ScInAlN3 (P3m1) / HSE / calculated smallest direct gap 3.582 eV
SnNbS2Se2 (P3m1) / optB88-vdW / lowest optical phonon at the zone centre (negative if imaginary) 22.61 cm⁻¹
Hf1 S4 Zr1, 2D form, +1.6% uniaxial strain along the shortest lattice vector / DFT-LDA / hole mass (harmonic mean over directions) 0.237 m_e
Hg2 Se3 Te3 Zn4 (No. 156) / Stillinger-Weber (force field) (remark: without LO-TO splitting) / highest zone-center phonon 313 cm⁻¹
zirconium diselenide (ZrSe2) (No. 164), pressure: 3 GPa / DFT-LDA / elastic constant C44 25.96 GPa / Poisson's ratio (Hill average) 0.239
Br1 Cs1 I2 Sn1 (No. 74), ordered C2/m structure / r²SCAN (remark: doubtful: it includes the strain energy of another functional's geometry) / energy relative to the P4/mmm order 3.547 meV/atom
Heusler MnNi2Sn (Fm-3m), +2% uniaxial strain along [110] / revPBE / density of states within about 0.2 eV of the Fermi level 0.644 states/eV per atom / mean Fermi velocity 4.401 10⁵ m/s / spin polarisation near the Fermi level -27.44 % / largest spin moment on one atom 3.409 μB
Bi1 Cu1 O2 (No. 71), biaxially strained by -2.25% in the (010) plane / r²SCAN / electron effective mass 0.37 electron masses
MnMoS3 (P21/m) / GGA-PBEsol (remark: not the ground state) / magnetic moment 0.37 μB per atom
3R-MoS2 (R3m), +2.4% uniaxial strain along [11-20] / PBE+D3(BJ) / mean transverse strain -0.550 %
tetragonal calcium titanate, -3% uniaxial strain parallel to [110] / GGA-PBE / calculated band gap 2.24 eV; vs lab value: unstrained CaTiO3 (perovskite): band gap = 3.5 eV (approximate value)
Al1 Bi2 Mn1 O6 (No. 146) / GGA-PBEsol / formation energy -1.81 eV per atom
Y5Sb3 (P63/mcm) / GGA-PBEsol / volume 26.6 Å³ per atom
Hf2 Mo1 Ti1 (No. 225) / r²SCAN (remark: doubtful: it includes the strain energy of another functional's geometry) / formation energy 0.07 eV per atom
In2 S1 Te1 (No. 46), sheared by +6.75% between the [100] and [010] axes / PET-OMat-S (machine-learned potential) / energy relative to the unstrained cell 2.839 meV/atom / shear stress 0.531 GPa
Al1 In1 La1 O6 Sc1 (No. 146) / DFT-LDA / volume 11.4 Å³ per atom